Pd3Te4 (R-3m) / the Boltzmann equation for a metal (on r²SCAN's electron-phonon coupling, with PBEsol's spin-orbit correction) / conduction-electron mean free path at room temperature calculated with r2SCAN plus any correction for spin-orbit interaction 7.2 nm / intrinsic (phonon-limited) resistivity ρ$_e$-ph at room temperature (r²SCAN plus SOC correction, if any) 24.29 μΩ-cm / electrical resistivity of a square nanowire 8 nm wide at room temperature (r2SCAN, with any SOC correction) 35.1 μΩ-cm / electron momentum relaxation time at room temperature (Drude model) 9.2 fs / resistivity anisotropy ρ$_{max}$/ρ$_{min}$ (r2SCAN, with any spin-orbit correction) 2.28 / r2SCAN electron-phonon resistivity at room temperature in the lowest-resistivity direction, including any SOC correction 19.75 μΩ-cm
LiHf$_3$Te$_6$ (P-3m1, no. 164) / the Boltzmann equation for a metal (on r²SCAN's electron-phonon coupling, with PBEsol's spin-orbit correction) / conduction-electron mean free path at room temperature calculated with r2SCAN plus any correction for spin-orbit interaction 3.2 nm / intrinsic (phonon-limited) resistivity ρ$_e$-ph at room temperature (r²SCAN plus SOC correction, if any) 131.21 μΩ-cm / electrical resistivity of a square nanowire 8 nm wide at room temperature (r2SCAN, with any SOC correction) 107.9 μΩ-cm / Drude momentum relaxation time of electrons at room temperature in r2SCAN, with any spin-orbit coupling correction included 6.0 fs / ratio of the resistivity along the least conductive direction to that along the most conductive 80.08 / intrinsic (phonon-limited) resistivity along the easy transport direction at room temperature 88.02 μΩ-cm
In3S4 (Fd-3m) / phonons alone in r²SCAN, at 300 K / conduction-electron mean free path at room temperature calculated with r2SCAN plus any correction for spin-orbit interaction 1.8 nm / electron-phonon resistivity ρ$_e$-ph at room temperature 145.25 μΩ-cm
La2Mg3Al (R-3m) / phonons alone in r²SCAN, at 300 K / conduction-electron mean free path at room temperature calculated with r2SCAN plus any correction for spin-orbit interaction 4.7 nm / electron-phonon resistivity ρ$_e$-ph at room temperature 39.41 μΩ-cm
Ba$_{10}$Bi$_4$O$_3$ (I4/mmm, no. 139) / the Boltzmann equation for a metal (on r²SCAN's electron-phonon coupling, with PBEsol's spin-orbit correction) / conduction-electron mean free path at room temperature calculated with r2SCAN plus any correction for spin-orbit interaction 3.8 nm / electron-phonon resistivity ρ$_e$-ph at room temperature 129.03 μΩ-cm / electrical resistivity of a square nanowire 8 nm wide at room temperature (r2SCAN, with any SOC correction) 121.0 μΩ-cm / Drude momentum relaxation time of electrons at room temperature in r2SCAN, with any spin-orbit coupling correction included 10.2 fs / resistivity anisotropy ρ$_{max}$/ρ$_{min}$ (r2SCAN, with any spin-orbit correction) 5.69 / r2SCAN electron-phonon resistivity at room temperature in the lowest-resistivity direction, including any SOC correction 93.57 μΩ-cm
NbPtSi (Pnma, no. 62) / the Boltzmann equation for a metal (on r²SCAN's electron-phonon coupling, with PBEsol's spin-orbit correction) / conduction-electron mean free path at room temperature calculated with r2SCAN plus any correction for spin-orbit interaction 2.1 nm / intrinsic (phonon-limited) resistivity ρ$_e$-ph at room temperature (r²SCAN plus SOC correction, if any) 122.82 μΩ-cm / electrical resistivity of a square nanowire 8 nm wide at room temperature (r2SCAN, with any SOC correction) 121.6 μΩ-cm / Drude momentum relaxation time of electrons at room temperature in r2SCAN, with any spin-orbit coupling correction included 6.3 fs / ratio of the resistivity along the least conductive direction to that along the most conductive 1.69 / intrinsic (phonon-limited) resistivity along the easy transport direction at room temperature 99.05 μΩ-cm
MoP (Pnma) / phonons alone in r²SCAN, at 300 K / conduction-electron mean free path at room temperature calculated with r2SCAN plus any correction for spin-orbit interaction 4.0 nm / intrinsic (phonon-limited) resistivity ρ$_e$-ph at room temperature (r²SCAN plus SOC correction, if any) 42.76 μΩ-cm
Hf$_2$Ge (I4/mcm, no. 140) / the Boltzmann equation for a metal (on r²SCAN's electron-phonon coupling, with PBEsol's spin-orbit correction) / conduction-electron mean free path at room temperature calculated with r2SCAN plus any correction for spin-orbit interaction 9.3 nm / intrinsic (phonon-limited) resistivity ρ$_e$-ph at room temperature (r²SCAN plus SOC correction, if any) 24.00 μΩ-cm / electrical resistivity of a square nanowire 8 nm wide at room temperature (r2SCAN, with any SOC correction) 21.1 μΩ-cm / Drude momentum relaxation time of electrons at room temperature in r2SCAN, with any spin-orbit coupling correction included 14.6 fs / resistivity anisotropy ρ$_{max}$/ρ$_{min}$ (r2SCAN, with any spin-orbit correction) 2.57 / r2SCAN electron-phonon resistivity at room temperature in the lowest-resistivity direction, including any SOC correction 14.22 μΩ-cm
Ta$_3$V$_2$B$_6$ (Cmmm, no. 65) / the Boltzmann equation for a metal (on r²SCAN's electron-phonon coupling, with PBEsol's spin-orbit correction) / conduction-electron mean free path at room temperature calculated with r2SCAN plus any correction for spin-orbit interaction 10.2 nm / intrinsic (phonon-limited) resistivity ρ$_e$-ph at room temperature (r²SCAN plus SOC correction, if any) 14.32 μΩ-cm / electrical resistivity of a square nanowire 8 nm wide at room temperature (r2SCAN, with any SOC correction) 26.3 μΩ-cm / electron momentum relaxation time at room temperature (Drude model) 17.3 fs / resistivity anisotropy ρ$_{max}$/ρ$_{min}$ (r2SCAN, with any spin-orbit correction) 1.21 / r2SCAN electron-phonon resistivity at room temperature in the lowest-resistivity direction, including any SOC correction 13.28 μΩ-cm
HfNbB$_2$ (Amm2, no. 38) / the Boltzmann equation for a metal (on r²SCAN's electron-phonon coupling, with PBEsol's spin-orbit correction) / conduction-electron mean free path at room temperature calculated with r2SCAN plus any correction for spin-orbit interaction 9.2 nm / intrinsic (phonon-limited) resistivity ρ$_e$-ph at room temperature (r²SCAN plus SOC correction, if any) 13.96 μΩ-cm / electrical resistivity of a square nanowire 8 nm wide at room temperature (r2SCAN, with any SOC correction) 12.9 μΩ-cm / Drude momentum relaxation time of electrons at room temperature in r2SCAN, with any spin-orbit coupling correction included 14.9 fs / ratio of the resistivity along the least conductive direction to that along the most conductive 3.93 / intrinsic (phonon-limited) resistivity along the easy transport direction at room temperature 7.28 μΩ-cm
Sc$_2$ZnN (Cmcm, no. 63) / phonons alone in r²SCAN, at 300 K / conduction-electron mean free path at room temperature calculated with r2SCAN plus any correction for spin-orbit interaction 5.9 nm / intrinsic (phonon-limited) resistivity ρ$_e$-ph at room temperature (r²SCAN plus SOC correction, if any) 40.70 μΩ-cm
MoPd3 (Pmmn) / phonons alone in r²SCAN, at 300 K / conduction-electron mean free path at room temperature calculated with r2SCAN plus any correction for spin-orbit interaction 7.6 nm / electron-phonon resistivity ρ$_e$-ph at room temperature 17.03 μΩ-cm